Simulation summary

According to rev-vdW-DF2, the band of the Ge-N stretch of NH2 bonded to Ge (mixed with the wag of NH2 bonded to Ge; the lower in wavenumber of 2 such; one mode per cell) at the reacting site after the step NH3(g) → NH2* + H* (at the two atoms of one dimer (bare Ge and bare Ge)) on otherwise H-passivated Si(001)-(2×1) surface (2.4 nm² surface cell) (remark: the product may have lower forms) has a d_avg of the bonds involved in the stretching mode of 1.875 Å.